compound, method, remark, "downhill hop rate across the step edge, per path, 25 °C [s⁻¹]", "downhill hop rate across the step edge, per path, 100 °C [s⁻¹]", "downhill hop rate across the step edge, per path, 250 °C [s⁻¹]", "downhill hop rate across the step edge, per path, 400 °C [s⁻¹]"
single Cu adatom at a close-packed step on Cu(100) with Al in every other edge site, transition-state theory on RPBE with r2SCAN+rVV10's prefactor, the same calculation in r2SCAN+rVV10 missed its lab check on barriers; the added element's arrangement is assumed, 8700, 480000, 4.6e+07, 5.8e+08